- C7H4Cl2N4 (space group P21/c): r2SCAN+rVV10 me* (DOS) 2.1 m₀, effective conduction band density of states (300 K) 7.9e+19 per cm³, splitting between the lowest and second-lowest conduction bands 0.00 eV, valence-band hole effective mass 5.4 m₀, effective hole mass for density of states calculations 7.5 m₀, valence band effective density of states Nv at 300 K 5.1e+20 per cm³
- Ag3AsO4 (space group R3c, #161): r2SCAN me* (DOS) 0.44 m₀, effective conduction band density of states (300 K) 7.3e+18 per cm³, splitting between the lowest and second-lowest conduction bands 4.01 eV, valence-band hole effective mass 2.4 m₀, effective hole mass for density of states calculations 5.6 m₀, valence band effective density of states Nv at 300 K 3.4e+20 per cm³
- C8H15NO6 (space group P1, #1): r2SCAN+rVV10 me* (DOS) 11 m₀, effective conduction band density of states (300 K) 9e+20 per cm³, splitting between the lowest and second-lowest conduction bands 0.07 eV, valence-band hole effective mass 4.7 m₀, effective hole mass for density of states calculations 7.0 m₀, valence band effective density of states Nv at 300 K 4.7e+20 per cm³
- Ag3Br2F6P (space group C2/m, #12): r2SCAN me* (DOS) 0.48 m₀, effective conduction band density of states (300 K) 8.3e+18 per cm³, splitting between the lowest and second-lowest conduction bands 2.38 eV, valence-band hole effective mass 1.1 m₀, effective hole mass for density of states calculations 1.6 m₀, valence band effective density of states Nv at 300 K 5e+19 per cm³
- AtBr5K2 (space group P-1, #2): r2SCAN+rVV10 me* (DOS) 6.0 m₀, effective conduction band density of states (300 K) 3.7e+20 per cm³, splitting between the lowest and second-lowest conduction bands 0.56 eV, valence-band hole effective mass 1.2 m₀, effective hole mass for density of states calculations 5.8 m₀, valence band effective density of states Nv at 300 K 3.5e+20 per cm³
- F9N2Rb3 (space group P321, #150): r2SCAN+rVV10 me* (DOS) 2.5 m₀, effective conduction band density of states (300 K) 1e+20 per cm³, splitting between the lowest and second-lowest conduction bands 0.32 eV, energy offset between the first and second valence bands 0.00 eV
- La3NiS7Si (space group P1, #1): r2SCAN me* (DOS) 7.3 m₀, effective conduction band density of states (300 K) 4.9e+20 per cm³, energy of the next same-spin conduction band above the lowest conduction band 0.35 eV, valence-band hole effective mass 30 m₀, effective hole mass for density of states calculations 9.6 m₀, valence band effective density of states Nv at 300 K 7.5e+20 per cm³
- Ba2HoO6Ta (space group I4/m, #87): r2SCAN me* (DOS) 2.2 m₀, effective conduction band density of states (300 K) 7.9e+19 per cm³, splitting between the lowest and second-lowest conduction bands 0.00 eV, valence-band hole effective mass 2.5 m₀, effective hole mass for density of states calculations 10 m₀, valence band effective density of states Nv at 300 K 7.9e+20 per cm³